When the (211) surface of Ta$_4$Ga$_2$C (No. 227) is calculated with r²SCAN, the surface energy is 2.4 J m⁻².

We ran phonons alone in r2SCAN, at 300 K on CuIn$_2$S$_4$ (No. 227) and found that its electron λ$_{mfp}$ (300 K, r2SCAN) is 6.8 nm.

We ran Boltzmann equation in r2SCAN+rVV10 on NbRhGe (No. 216) (temperature: 300, grain: 20) and found that its average κ$_L$ at 300 K (BTE, r2SCAN) is 36.41 W m-1 K-1, its worst-direction phonon thermal conductivity k$_{ph}$ at 300 K (Boltzmann transport, r2SCAN) is 36.41 W m-1 K-1, its lattice thermal conductivity anisotropy ratio κ$_{max}$/κ$_{min}$ at 300 K (BTE, r2SCAN) is 1.00, its average relative linewidth ⟨Γ/ω⟩ at 300 K from the r2SCAN phonon Boltzmann equation is 0.24 %, its proportion of κ$_L$ due to wave-like phonon tunnelling at 300 K (Boltzmann equation, r2SCAN) is 0.42 % and its r²SCAN+rVV10 κ$_l$,avg at T = 300 K and grain size d = 20 nm is 9.23 W m-1 K-1.

When the (013) surface of Fe$_4$Ni$_3$ (No. 2) is calculated with r²SCAN, the surface energy is 2.3 J m⁻².

We ran r²SCAN on K$_2$ZrO$_3$ (No. 36) and found that its magnetic moment per atom is 0.0 μ_B/atom.

When the (211) surface of Ba$_2$TiNbO$_6$ (No. 225) is calculated with r²SCAN, the surface energy is 1.3 J m⁻².

We ran r2SCAN+U on YbMg$_8$V$_3$O$_{12}$ (No. 164) and found that its E$_{form}$ is -2.8 eV atom⁻¹.

We ran r²SCAN on the (10$\bar{1}$0) surface of D019 Ti$_3$In (No. 194) and found that its surface energy is 1.8 J m⁻².